DFT results

LAK on r2SCAN geometries predicts that an O atom (bonded to 2 In and 1 Ga at 1.84 to 2.19 Å) in a-InGaZnO4 at a low density of 4.75 g/cm³ (defect-free quenched configuration #4) (remark: such values missed their lab check; a learned potential made the glass) has a ¹⁷O quadrupolar coupling constant C_Q of 4.77 MHz.